Calculated properties

At the G₀W₀@r2SCAN level, B9C2N9 (No. 160) shows a theoretical least direct gap by G0W0 with spin-orbit coupling of 7.80 eV and a theoretical excess of the least direct gap over the band gap by G0W0 with spin-orbit coupling of 1.97 eV. According to G₀W₀@r2SCAN (with r2SCAN's spin-orbit coupling added), Ba4Ag2As2SeS (No. 164) has a theoretical least direct gap by G0W0 with spin-orbit coupling of 1.28 eV and a theoretical excess of the least direct gap over the band gap by G0W0 with spin-orbit coupling of 0.12 eV. At the G₀W₀@r2SCAN (with r2SCAN's spin-orbit coupling added) level, ZnAl4As2Se4 (No. 21) shows a theoretical least direct gap by G0W0 with spin-orbit coupling of 3.04 eV and a theoretical excess of the least direct gap over the band gap by G0W0 with spin-orbit coupling of 0.00 eV. At the G₀W₀@r2SCAN (with r2SCAN's spin-orbit coupling added) level, LiMgAs (No. 216) shows a theoretical least direct gap by G0W0 with spin-orbit coupling of 2.95 eV and a theoretical excess of the least direct gap over the band gap by G0W0 with spin-orbit coupling of 0.50 eV. At the G₀W₀@r2SCAN (with r2SCAN's spin-orbit coupling added) level, Ca2Bi2O7 (No. 15) shows a theoretical least direct gap by G0W0 with spin-orbit coupling of 2.12 eV and a theoretical excess of the least direct gap over the band gap by G0W0 with spin-orbit coupling of 0.04 eV. According to G₀W₀@r2SCAN (with r2SCAN's spin-orbit coupling added), Zr3Ni3Sb4 (No. 220) has a theoretical least direct gap by G0W0 with spin-orbit coupling of 0.93 eV and a theoretical excess of the least direct gap over the band gap by G0W0 with spin-orbit coupling of 0.18 eV. According to G₀W₀@r2SCAN (with r2SCAN's spin-orbit coupling added), RbTlBi2Se4 (No. 166) has a theoretical least direct gap by G0W0 with spin-orbit coupling of 0.68 eV and a theoretical excess of the least direct gap over the band gap by G0W0 with spin-orbit coupling of 0.00 eV. According to G₀W₀@r2SCAN (with r2SCAN's spin-orbit coupling added), Sr2AuAs (No. 225) has a theoretical least direct gap by G0W0 with spin-orbit coupling of 0.90 eV and a theoretical excess of the least direct gap over the band gap by G0W0 with spin-orbit coupling of 0.00 eV. At the G₀W₀@r2SCAN (with r2SCAN's spin-orbit coupling added) level, LuYO3 (No. 148) shows a theoretical least direct gap by G0W0 with spin-orbit coupling of 6.40 eV and a theoretical excess of the least direct gap over the band gap by G0W0 with spin-orbit coupling of 0.02 eV. According to G₀W₀@r2SCAN (with r2SCAN's spin-orbit coupling added), chalcopyrite zinc germanium diarsenide has a theoretical least direct gap by G0W0 with spin-orbit coupling of 0.95 eV and a theoretical excess of the least direct gap over the band gap by G0W0 with spin-orbit coupling of 0.00 eV. At the G₀W₀@r2SCAN (with r2SCAN's spin-orbit coupling added) level, Zn2RuCl6 (C2/m) shows a theoretical least direct gap by G0W0 with spin-orbit coupling of 3.77 eV and a theoretical excess of the least direct gap over the band gap by G0W0 with spin-orbit coupling of 0.00 eV. According to G₀W₀@r2SCAN (with r2SCAN's spin-orbit coupling added), InAlSb2 (P-4m2) has a theoretical least direct gap by G0W0 with spin-orbit coupling of 1.17 eV and a theoretical excess of the least direct gap over the band gap by G0W0 with spin-orbit coupling of 0.00 eV. At the G₀W₀@r2SCAN (with r2SCAN's spin-orbit coupling added) level, Bi3Sb2I2F13 (Cc) shows a theoretical least direct gap by G0W0 with spin-orbit coupling of 4.01 eV and a theoretical excess of the least direct gap over the band gap by G0W0 with spin-orbit coupling of 0.40 eV. At the G₀W₀@r2SCAN (with r2SCAN's spin-orbit coupling added) level, GaV3O9 (No. 15) shows a theoretical least direct gap by G0W0 with spin-orbit coupling of 4.58 eV and a theoretical excess of the least direct gap over the band gap by G0W0 with spin-orbit coupling of 0.04 eV. At the G₀W₀@r2SCAN (with r2SCAN's spin-orbit coupling added) level, Sn2TeI2 (No. 166) shows a theoretical least direct gap by G0W0 with spin-orbit coupling of 1.22 eV and a theoretical excess of the least direct gap over the band gap by G0W0 with spin-orbit coupling of 0.00 eV. According to G₀W₀@r2SCAN (with r2SCAN's spin-orbit coupling added), CdSe2 (No. 58) has a theoretical least direct gap by G0W0 with spin-orbit coupling of 1.29 eV and a theoretical excess of the least direct gap over the band gap by G0W0 with spin-orbit coupling of 0.32 eV. According to G₀W₀@r2SCAN (with r2SCAN's spin-orbit coupling added), lead pyroarsenate (No. 74) has a theoretical least direct gap by G0W0 with spin-orbit coupling of 2.78 eV and a theoretical excess of the least direct gap over the band gap by G0W0 with spin-orbit coupling of 0.36 eV. According to G₀W₀@r2SCAN (with r2SCAN's spin-orbit coupling added), Ag2Hg2SiSe3S2 (C2) has a theoretical least direct gap by G0W0 with spin-orbit coupling of 1.22 eV and a theoretical excess of the least direct gap over the band gap by G0W0 with spin-orbit coupling of 0.00 eV. At the G₀W₀@r2SCAN (with r2SCAN's spin-orbit coupling added) level, zinc aluminum selenide (No. 82) shows a theoretical least direct gap by G0W0 with spin-orbit coupling of 3.85 eV and a theoretical excess of the least direct gap over the band gap by G0W0 with spin-orbit coupling of 0.00 eV. At the G₀W₀@r2SCAN (with r2SCAN's spin-orbit coupling added) level, Al4SnSb2Te (No. 82) shows a theoretical least direct gap by G0W0 with spin-orbit coupling of 1.51 eV and a theoretical excess of the least direct gap over the band gap by G0W0 with spin-orbit coupling of 0.03 eV. According to G₀W₀@r2SCAN (with r2SCAN's spin-orbit coupling added), cubic double perovskite strontium aluminum tantalate has a theoretical least direct gap by G0W0 with spin-orbit coupling of 5.86 eV and a theoretical excess of the least direct gap over the band gap by G0W0 with spin-orbit coupling of 0.00 eV. According to G₀W₀@r2SCAN (with r2SCAN's spin-orbit coupling added), Ca7Ge9O24 (P1) has a theoretical least direct gap by G0W0 with spin-orbit coupling of 3.61 eV and a theoretical excess of the least direct gap over the band gap by G0W0 with spin-orbit coupling of 0.05 eV. At the G₀W₀@r2SCAN level, MgBeSi2C3 (No. 194) shows a theoretical least direct gap by G0W0 with spin-orbit coupling of 4.02 eV and a theoretical excess of the least direct gap over the band gap by G0W0 with spin-orbit coupling of 1.32 eV. At the G₀W₀@r2SCAN (with r2SCAN's spin-orbit coupling added) level, MgGa2SiAs4 (No. 121) shows a theoretical least direct gap by G0W0 with spin-orbit coupling of 1.71 eV and a theoretical excess of the least direct gap over the band gap by G0W0 with spin-orbit coupling of 0.00 eV. According to G₀W₀@r2SCAN (with r2SCAN's spin-orbit coupling added), bismuth pyrotitanate (No. 46) has a theoretical least direct gap by G0W0 with spin-orbit coupling of 4.07 eV and a theoretical excess of the least direct gap over the band gap by G0W0 with spin-orbit coupling of 0.33 eV. At the G₀W₀@r2SCAN level, chalcopyrite BeCN2 shows a theoretical least direct gap by G0W0 with spin-orbit coupling of 5.86 eV and a theoretical excess of the least direct gap over the band gap by G0W0 with spin-orbit coupling of 0.00 eV. At the G₀W₀@r2SCAN (with r2SCAN's spin-orbit coupling added) level, beta′-diarsenic tritelluride shows a theoretical least direct gap by G0W0 with spin-orbit coupling of 0.51 eV and a theoretical excess of the least direct gap over the band gap by G0W0 with spin-orbit coupling of 0.04 eV. According to G₀W₀@r2SCAN, MgBeS2 (No. 33) has a theoretical least direct gap by G0W0 with spin-orbit coupling of 6.08 eV and a theoretical excess of the least direct gap over the band gap by G0W0 with spin-orbit coupling of 0.03 eV. According to G₀W₀@r2SCAN, carborundum (No. 62) has a theoretical least direct gap by G0W0 with spin-orbit coupling of 3.68 eV and a theoretical excess of the least direct gap over the band gap by G0W0 with spin-orbit coupling of 0.01 eV. At the G₀W₀@r2SCAN (with r2SCAN's spin-orbit coupling added) level, AgPt2SeS2 (C2/m) shows a theoretical least direct gap by G0W0 with spin-orbit coupling of 0.60 eV and a theoretical excess of the least direct gap over the band gap by G0W0 with spin-orbit coupling of 0.18 eV. At the G₀W₀@r2SCAN (with r2SCAN's spin-orbit coupling added) level, SrIn2P2 (No. 194) shows a theoretical least direct gap by G0W0 with spin-orbit coupling of 1.12 eV and a theoretical excess of the least direct gap over the band gap by G0W0 with spin-orbit coupling of 0.00 eV. According to G₀W₀@r2SCAN (with r2SCAN's spin-orbit coupling added), Cs2CaO2 (Ibam) has a theoretical least direct gap by G0W0 with spin-orbit coupling of 4.29 eV and a theoretical excess of the least direct gap over the band gap by G0W0 with spin-orbit coupling of 0.00 eV.